Calculated properties

Calculations on electrons in wurtzite ZnO (P63mc) with PBEsol on HSE06 bands yield a μ_drift (300 K) of 350 cm²/Vs, a 300 K thermoelectric weighted mobility (μW) of 44 cm²/Vs, a D(300 K) of 9.0 cm²/s, a carrier momentum relaxation time τm at T = 300 K of 52 fs, a percentage of resistivity due to acoustic-phonon scattering, rounded to the nearest 5 percent of 25 and a modeled (S²σ)_max at 300 K of 5.4 μW/(cm K²).